When ScRh3Ga2 (Cmmm, orthorhombic) is calculated with r2SCAN meta-GGA, the λ⟨ω²⟩ (r2SCAN, with any SOC correction) is 74 meV² and the Allen-Dynes logarithmic average frequency ωln (r2SCAN, any SOC correction included) is 9.9 meV.
When titanium trialuminide (I4/mmm, tetragonal) is calculated with r2SCAN meta-GGA, the λ⟨ω²⟩ (r2SCAN, with any SOC correction) is 158 meV² and the ω_log is 30.5 meV.